Computed values

TiTa4Nb4 [I4/mmm]
functional: r2SCAN
quadrupole coupling size (Ta): 113 MHz
highest NQR line (Ta): 24.1 MHz
field gradient Vzz (Nb): -1.34 ×10²¹ V/m²
field gradient's asymmetry (Nb): 0.21
quadrupole coupling size (Nb): 10.3 MHz
highest NQR line (Nb): 1.72 MHz

Zr2MoGa2 [P4/mbm]
functional: r2SCAN
quadrupole coupling size (Mo): 5.27 MHz
highest NQR line (Mo): 1.58 MHz
field gradient Vzz (Ga): -4.00 ×10²¹ V/m²
field gradient's asymmetry (Ga): 0.64
quadrupole coupling size (Ga): 16.5 MHz
highest NQR line (Ga): 8.81 MHz

monoclinic CaBeNbN₃ [P2₁/m, #11]
functional: r2SCAN
quadrupole coupling size (Be): 0.250 MHz
highest NQR line (Be): 0.125 MHz
field gradient Vzz (Nb): 6.40 ×10²¹ V/m²
field gradient's asymmetry (Nb): 0.57
quadrupole coupling size (Nb): 49.5 MHz
highest NQR line (Nb): 8.03 MHz

tetragonal Nb₂Rh₂GaSb [I4̄2d, #122]
functional: r2SCAN
quadrupole coupling size (Sb): 22.6 MHz
highest NQR line (Sb): 6.78 MHz

orthorhombic La₃SbS₂ [Immm, #71]
functional: r2SCAN+rVV10
quadrupole coupling size (S): 1.81 MHz
highest NQR line (S): 0.943 MHz

monoclinic NbPd₄Cu [C2/m, #12]
functional: r2SCAN
quadrupole coupling size (Cu): 23.5 MHz
highest NQR line (Cu): 11.8 MHz

Ni2InAl [P4/mmm]
functional: r2SCAN
quadrupole coupling size (In): 85.3 MHz
highest NQR line (In): 14.2 MHz
field gradient Vzz (Al): 0.80 ×10²¹ V/m²
field gradient's asymmetry (Al): 0.00
quadrupole coupling size (Al): 2.83 MHz
highest NQR line (Al): 0.848 MHz

HfZrSbP [P63mc]
functional: r2SCAN
quadrupole coupling size (Zr): 7.43 MHz
highest NQR line (Zr): 2.23 MHz
field gradient Vzz (Sb): -4.14 ×10²¹ V/m²
field gradient's asymmetry (Sb): 0.00
quadrupole coupling size (Sb): 54.4 MHz
highest NQR line (Sb): 16.3 MHz